Computed values

r2SCAN+rVV10 run on amorphous Ge13Si18Te22Se47 (at.%) (remark: a learned potential made the glass; this method failed its lab check; its conductivities tend to be low) finished: Allen-Feldman thermal conductivity at 600 K = 0.141 W m-1 K-1
HSE06 run on amorphous N57.14Si42.86, Bi_{Si}, mean of the individual site values (remark: this method failed its lab check in oxides; a learned potential made the glass; only 1 of 6 sites gave a value) finished: defect U_eff, charge state -1 = 3.26 eV
HSE06 run on amorphous Si40N40O20 (at.%), Ir_{Si}, mean of the individual site values (remark: this method missed its lab check in oxides; a learned potential made the glass; often inside a band) finished: ε_vert(0→+1) − E_VBM = 0.03 eV, vertical (Franck–Condon) 0 → +1 transition level below the CBM = 4.65 eV
r2SCAN+rVV10 run on amorphous (SiO2)0.71(K2O)0.194(P2O5)0.097 (remark: a learned potential made the glass) finished: Cahill-Pohl minimum thermal conductivity at 300 K = 0.79 W m-1 K-1, Cahill-Pohl minimum thermal conductivity at high temperature = 0.85 W m-1 K-1, v_L = 4.43 km/s, transverse sound velocity v_t = 2.55 km/s